## CoMgO₃ [P-1]
HSE06 hybrid DFT results
calculated minimum direct band gap: 2.82 eV

## PRu₂SiSr [I4mm]
r2SCAN meta-GGA results
formation energy: -0.90 eV/atom

## Ga₅O₁₂Tb₃ garnet
r2SCAN meta-GGA results
electric field gradient V_zz at O: 6.05 ×10²¹ V/m²
EFG asymmetry parameter η at the O site: 0.64
size of the O NMR quadrupolar coupling C_Q: 3.75 MHz
highest NQR transition frequency for O: 1.05 MHz

## Ba2SiTe4 [P21/m]
r2SCAN+rVV10 results
mean Bader atomic volume of barium: 29.4 Å3
mean Bader atomic volume of silicon: 15.0 Å3
mean Bader atomic volume of tellurium: 46.5 Å3

## Nb2MoGa2 [P4/mbm]
r2SCAN meta-GGA results
remark: metallic, and in good metals electrons carry most of the heat
bulk/shear modulus ratio: 2.05
longitudinal acoustic velocity: 6.04 km s⁻¹
transverse acoustic velocity: 3.29 km s⁻¹
Debye sound velocity v_D: 3.67 km s⁻¹
θ_Debye: 432 K
κ_ph,min: 1.1 W/mK

## Y6AuIn5 [Cmmm]
r2SCAN meta-GGA results
real dielectric function ε_1(633 nm): -2.3
ε_2 at 633 nm: 24

## AgO₄VZn [I-4]
r2SCAN shifted to the HSE06 gap results
long-wavelength refractive index: 1.98
electronic contribution to the dielectric constant: 3.90
real refractive index (589 nm): 2.04
double refraction at long wavelengths: 0.031
birefringence at 589 nm: 0.041
constringence: 19

## F₆LiMgPd [P4₂nm]
r2SCAN meta-GGA results
effective mass of electrons: 2.70 mₑ

## TlPbVO5 [C2/c]
r2SCAN meta-GGA results
formation energy: -1.75 eV/atom

## O₂Rb₆Se [P31m]
r2SCAN+rVV10 results
energy above the convex hull: 33 meV atom⁻¹
cohesion energy: 2.63 eV/atom
ρ_calc: 3.82 g cm⁻³

## Ac3FeO6 [Cmc21]
r2SCAN+U shifted to the HSE06 gap results
n (E ∥ a, λ = 589 nm): 1.99
RI at 589 nm (along b): 1.99
refractive index at 589 nm for light polarized along c: 2.01

## Ga₄PdRu₃ [Pmmm]
r2SCAN meta-GGA results
Ru-4d N(E_F) per eV per Ru atom: 0.57
Pd-4d N(E_F) per eV per Pd atom: 0.096
Ga-4s N(E_F) per eV per Ga atom: 0.024
Ga-4p N(E_F) per eV per Ga atom: 0.11

## BiCl₂F [Immm]
r2SCAN+rVV10 results
effective mass of electrons: 0.73 mₑ

## Cs2HgCdCl6 [Fm-3m]
r2SCAN+rVV10 results
mean Bader atomic volume of cesium: 37.3 Å3
mean Bader atomic volume of mercury: 18.9 Å3
mean Bader atomic volume of cadmium: 15.4 Å3
mean Bader atomic volume of chlorine: 30.1 Å3

## F₁₁NaTiZr₂ [C2/m]
HSE06 hybrid DFT results
calculated minimum direct band gap: 1.78 eV

## RhSn₃Y₃ [C2/m]
r2SCAN meta-GGA results
formation energy: -0.88 eV/atom

## BaBi₂O₅ [Cmcm]
r2SCAN meta-GGA results
free-carrier plasma frequency: 0.68 eV
Fermi-surface rms average of v_F: 2.81 ×10⁵ m/s
λ × ρ_0: 334 ×10⁻¹⁶ Ω m²
ω_p,min: 0.36 eV
maximum plasma frequency: 1.01 eV
ρλ along the most favorable axis: 165 ×10⁻¹⁶ Ω m²

## dicalcium ruthenate [Pbca]
r2SCAN meta-GGA results
stiffness coefficient c11: 150 GPa
stiffness coefficient c12: 123 GPa
stiffness coefficient c13: 108 GPa
stiffness coefficient c22: 185 GPa
stiffness coefficient c23: 118 GPa
stiffness coefficient c33: 235 GPa

## ordered Cs₀.₅K₀.₅I [R-3m]
r2SCAN+rVV10 results
effective mass of electrons: 0.35 mₑ

## Ga₅NiRu₄ [P4/mmm]
r2SCAN meta-GGA results
average Bader charge of Ni: -0.28 e
average Bader charge of Ru: -0.59 e
average Bader charge of Ga: 0.53 e

## BiNbNiSe₃ [P2₁/m]
r2SCAN meta-GGA results
unscreened Drude plasma frequency ħω_p: 2.43 eV
lowest unscreened intraband plasma energy over electric-field directions: 1.73 eV
lowest plasmon frequency: 18.45 eV
opaque-surface solar absorptance α_sol: 55 %
fraction of daylight transmitted by a 10-nm-thick film: 33 %
hyperbolic window width: 0.00 eV

## HfNi2Ir [P4/mmm]
r2SCAN meta-GGA results
interband ε_2 at 0.5 eV: 24
interband ε_2 at 0.75 eV: 26
interband ε_2 at 1 eV: 28
interband ε_2 at 1.25 eV: 26
interband ε_2 at 1.5 eV: 23
interband ε_2 at 2 eV: 31

## Ba₂LaTe₃ [P-3m1]
r2SCAN+rVV10 results
reflectivity (450 nm): 22 %
reflectivity (550 nm): 16 %
reflectivity (633 nm): 9 %
reflectivity (650 nm): 8 %

## Al₃AuCa₃ [C2/m]
r2SCAN meta-GGA results
interband ε_2 at 0.5 eV: 54
interband ε_2 at 0.75 eV: 38
interband ε_2 at 1 eV: 28
interband ε_2 at 1.25 eV: 22
interband ε_2 at 1.5 eV: 24
interband ε_2 at 2 eV: 14